Computed values

Within optB86b-vdW, the point defect Hg_Zn (14-fold site) in Cu4Zn8Sn (No. 12) (1 of 16 replaced) is found to have a DOS within ~0.4 eV of E_F of 0.293 states/eV per atom.

Within r²SCAN+SOC, the neutral point defect Zr_i in ordered Hf0.5Zr0.5Pd2In (No. 187) (cell size N_atoms = 32) is found to have a DOS within ~0.4 eV of E_F of 0.505 states/eV per atom.

The point defect S_N (site 1 of 3) in Zr7C2N5 (No. 2) (1 of 10 replaced) was studied in LDA, where its DOS within ~0.4 eV of E_F equals 0.305 states/eV per atom.

Pt substituting for Ir in L10 VIr (P4/mmm) (1 in 16) was studied in r2SCAN, where its DOS within ~0.4 eV of E_F equals 0.978 states/eV per atom.

CaCu4In (F-43m) was studied in r²SCAN+SOC, where its DOS within ~0.4 eV of E_F equals 0.415 states/eV per atom.

ScPd4ZnInGa (Immm) was studied in PBEsol, where its DOS within ~0.4 eV of E_F equals 0.371 states/eV per atom and its alloy formation enthalpy from the Immm parent compounds ScPd4ZnGa2 and ScPd4ZnIn2 equals 5.993 meV/atom.

Within r2SCAN, Pt substituting for Ni (site 3 of 3) in PdNi5 (P-3m1) (5% Pt) is found to have a DOS within ~0.4 eV of E_F of 1.117 states/eV per atom, a spin polarization ratio near the Fermi energy of -72.86 %, a total spin moment per cell of 15.54 μB and a largest local spin magnetic moment μ_spin of 0.834 μB.

Within PBEsol, ScMo5 (No. 65) is found to have a DOS within ~0.4 eV of E_F of 0.634 states/eV per atom.